Calculated properties

| Crystal | System | Method | Remark | Result |
|---|---|---|---|---|
| amorphous SiO2 | reaction Si-O + HCl → Si-Cl + H-O of one molecule with one Si-O bond, at one 1.61 Å bond picked as typical, with the attacked Si bonded to 4 O, and the leaving O to 2 Si at an angle of 158° to the bond | transition-state theory on r²SCAN+rVV10 | not checked against measurements; a learned potential made the glass; rough, as the saddle's unstable mode wasn't resolved; no tunnelling or back reaction | log₁₀(k0/s⁻¹) at 900 °C, with the zero-point term absorbed into the prefactor k0 11.7 |
| GeO2 (amorphous) | reaction Ge-O + H2 → Ge-H + H-O of one molecule with one Ge-O bond, at one 1.75 Å bond picked as typical, with the attacked Ge bonded to 4 O, and the leaving O to 2 Ge at an angle of 132° to the bond | transition-state theory on r²SCAN+rVV10 | not checked against measurements; a learned potential made the glass; reducing the cations instead may be far more favourable; no tunnelling or back reaction | log₁₀(k0/s⁻¹) at 25 °C, with the zero-point term absorbed into the prefactor k0 10.2; log10 rate coefficient (s⁻¹, molecule already at the bond, 400 °C) -5.2; log10 of the number of reactions per bond per second at 400 °C when equilibrated with the gas at 1 bar -8.2; log₁₀(k0/s⁻¹) at 400 °C, with the zero-point term absorbed into the prefactor k0 9.9; log10 rate coefficient (s⁻¹, molecule already at the bond, 900 °C) 1.0; log10 of the number of reactions per bond per second at 900 °C when equilibrated with the gas at 1 bar -1.8 |
| amorphous silicon oxycarbide with 9% C and no H (modelled as Si42C10O64) | reaction Si-C + NH3 → Si-NH2 + H-C of one molecule with one Si-C bond, at one 2.05 Å bond picked for a low transition state, with the attacked Si bonded to 2 O and 2 C, and the leaving C to 4 Si at angles of 100°, 101° and 113° to the bond | transition-state theory on r²SCAN+rVV10 | not checked against measurements; the glass is a bond-switching model; no tunnelling or back reaction | log₁₀(k0/s⁻¹) at 900 °C, with the zero-point term absorbed into the prefactor k0 12.9 |
| phosphorus-doped oxide (PSG) with 1 P per 8 Si (Si32P4O74 cell) | reaction Si-O + HBr → Si-Br + H-O of one molecule with one Si-O bond, at one 1.63 Å bond picked for a low transition state, with the attacked Si bonded to 4 O, and the leaving O to 2 Si at an angle of 126° to the bond | transition-state theory on r²SCAN+rVV10 | not checked against measurements; the glass is a bond-switching model; rough, as the saddle's unstable mode wasn't resolved; the attacked bond doesn't fully break; no tunnelling or back reaction | log₁₀(k0/s⁻¹) at 25 °C, with the zero-point term absorbed into the prefactor k0 11.8; log10 rate coefficient (s⁻¹, molecule already at the bond, 400 °C) 3.9; log10 of the number of reactions per bond per second at 400 °C when equilibrated with the gas at 1 bar -0.9; log₁₀(k0/s⁻¹) at 400 °C, with the zero-point term absorbed into the prefactor k0 12.0; log10 rate coefficient (s⁻¹, molecule already at the bond, 900 °C) 7.4; log10 of the number of reactions per bond per second at 900 °C when equilibrated with the gas at 1 bar 1.7 |